Calculated properties

compound	method	shortest adsorbate-to-substrate C–Ir bond distance [angstrom]	shortest adsorbate-to-substrate H–Ir bond distance [angstrom]	d_max(C-C) within the adsorbate [angstrom]	r(C–H) within the adsorbate [angstrom]
cyclo-CCH2CH2CCHCH2CHCH_ads at the Ir(100) surface	rev-vdW-DF2	2.04	1.87	1.55	1.19